Simulation summary

* NiTa2O6 (P42/mnm): WC (remark: doubtful: it includes the strain energy of another functional's geometry) enthalpy of formation -2.39 eV atom⁻¹
* Tl₄Ga₄Se₇Te (P3m1, No. 156): PBEsol0 (remark: doubtful) calculated energy gap 0.62 eV
* Cd8SeS3Te4 (C2), on the lattice of Hg8SeS3Te4: DFT (PBEsol) hole effective mass (harmonic mean over directions) 0.168 m_0
* Al5N3PAs (Imm2): PET-MAD-S 1.6 (machine-learned potential) Hill-averaged shear modulus GH 65.77 GPa, Young's modulus (Voigt–Reuss–Hill average) 171.1 GPa, νH 0.301, theoretical Vickers hardness (Hv, empirical model) 9.931 GPa, vL (polycrystal) 8.324 km/s, transverse wave speed cT in a polycrystalline solid 4.445 km/s
* KGeVCl6 (C2), spins 90° spiral: DFT (PBEsol) (remark: doubtful) energy with respect to the calculation started from parallel spins 81.59 meV per V atom
* SrCaFeSnO₆ (F-43m, No. 216): LAK average DOS within approximately ±0.2 eV of the Fermi level 0.135 states/eV per atom, spin polarization near EF 100 %, maximum site-projected spin moment 3.578 Bohr magnetons
* CdHg₂S₃ (Cc, No. 9): SevenNet-0 (machine-learned potential) Hill-averaged shear modulus GH 8.75 GPa, Young's modulus (Voigt–Reuss–Hill average) 24.71 GPa, νH 0.412, vL (polycrystal) 3.052 km/s, transverse wave speed cT in a polycrystalline solid 1.181 km/s, Debye temperature from elastic constants 133.1 K
* YSc₂Pd₃ (P4/mmm, No. 123): PET-OMat-S (machine-learned potential) enthalpy of formation -0.88 eV atom⁻¹
* Ba₂TiSTe₂Se (Immm, No. 71): DFT (PBEsol) V/N 29.2 Å3/atom
* Ba₃Ag₃Cd₂InGe₆ (F222, No. 22): DFT (r2SCAN) V/N 24.1 Å3/atom
* HfZr₂PdNi₃P₄ (Pm, No. 6): DFT (r2SCAN) enthalpy of formation -1.05 eV atom⁻¹
* Li2CaGeSe4 (I-42m): hybrid DFT (HSE06) calculated energy gap 2.15 eV